[ωB97M-V/SMD//B3LYP-D4] aqueous cleavage of the Ge-Ge bond of Ge(OGeH3)3-GeH3 (a cluster model of germanium under its native oxide) by OH⁻, with 3 extra explicit water molecules and 1 M etchant, via an associative route (remark: this method missed its lab check; ωB97M-V's barriers for Ge and SiGe are far above those from measured etch rates): gas-phase electronic component of the free-energy barrier at 25 °C = -62.1 kJ mol⁻¹, implicit solvation term in ΔG‡ (25 °C) = 76.7 kJ mol⁻¹, vibrational zero-point term in the activation Gibbs energy at T = 25 °C = 0.6 kJ mol⁻¹, finite-temperature enthalpy correction to the Gibbs free energy barrier (without ZPVE) at 25 °C = -2.5 kJ mol⁻¹, entropy correction (-TΔS) to the Gibbs activation energy at 25 °C = 62.1 kJ mol⁻¹